First-principles data

Task: estimate the r2SCAN+rVV10 result for a freestanding (100)-oriented Hf0.5Zr0.5O2 thin film 8 cation layers thick, cut from the ferroelectric orthorhombic Pca2_1 phase (polar axis [001], Hf planes alternating with Zr planes, O → 2 F substitution at a coverage of 2 per 26 Å² on each surface) (remark: not checked against measurements).
Answer: percentage change from bulk in the separation of cation layers 7 and 8 (labelled from the positively polarised face) 1.1 %